First-principles data

At the r2SCAN+rVV10 and r2SCAN level, AgGaP2S6 in C2, #5 (remark: signs depend on the cell's orientation) shows a d14 of -3.7 pC/N, a d16 of -2.3 pC/N, a d21 of -1.2 pC/N, a d22 of 1.1 pC/N, a d23 of 0.5 pC/N and a d25 of 1.9 pC/N. At the r2SCAN level, BaTiTeO6 in P312, #149 (remark: signs depend on the cell's orientation) shows a d14 of -0.3 pC/N and a d22 of -0.8 pC/N. At the r2SCAN+U and HSE06 level, YMn3(BO3)4 in R3, #146 (remark: signs depend on the cell's orientation) shows a d11 of 3.7 pC/N, a d14 of -0.6 pC/N, a d15 of -2.6 pC/N, a d22 of 0.8 pC/N, a d31 of 0.3 pC/N and a d33 of 0.7 pC/N. According to r2SCAN, BaAl2SiS6 in P1, #1 (remark: signs depend on the cell's orientation) has a d11 of 1.8 pC/N, a d12 of 0.4 pC/N, a d13 of 2.3 pC/N, a d14 of -1.2 pC/N, a d15 of -22.4 pC/N and a d16 of 7.7 pC/N. At the r2SCAN level, nowackiite (Cu6Zn3As4S12) (remark: signs depend on the cell's orientation) shows a d11 of -0.2 pC/N, a d14 of 0.3 pC/N, a d15 of -1.4 pC/N, a d22 of -0.7 pC/N, a d31 of -0.9 pC/N and a d33 of 0.6 pC/N. According to r2SCAN, MgZn4Se5 in P3m1, #156 (remark: signs depend on the cell's orientation) has a d15 of 4.4 pC/N, a d22 of 1.0 pC/N, a d31 of 0.9 pC/N and a d33 of -1.3 pC/N. At the r2SCAN level, Cu3Ga3SiSe8 in P-4 (remark: signs depend on the cell's orientation) shows a d14 of -0.2 pC/N, a d15 of 0.1 pC/N, a d31 of 0.5 pC/N and a d36 of -1.1 pC/N. According to r2SCAN and PBEsol+U, Zn4MnSe4S in Imm2 (remark: signs depend on the cell's orientation) has a d15 of 1.0 pC/N, a d24 of -2.0 pC/N, a d31 of 0.6 pC/N, a d32 of -0.4 pC/N and a d33 of -0.1 pC/N. At the r2SCAN level, BaAl2O(BO3)2 in R32 (remark: signs depend on the cell's orientation) shows a d11 of -2.7 pC/N and a d14 of 11.7 pC/N. According to r2SCAN and PBEsol+U, Li2CoSnS4 in Pc, #7 (remark: signs depend on the cell's orientation) has a d31 of 1.0 pC/N, a d32 of -1.1 pC/N, a d33 of 0.0 pC/N and a d35 of 4.5 pC/N. According to PBEsol+U, Ba2V3O9 in P21, #4 (remark: signs depend on the cell's orientation) has a d34 of -2.3 pC/N and a d36 of 0.4 pC/N. According to r2SCAN+U and HSE06, Sr3Cr2HfO9 in C2 (remark: signs depend on the cell's orientation) has a d14 of 2.4 pC/N, a d16 of -3.0 pC/N, a d21 of 0.0 pC/N, a d22 of -3.7 pC/N, a d23 of 1.0 pC/N and a d25 of 2.7 pC/N.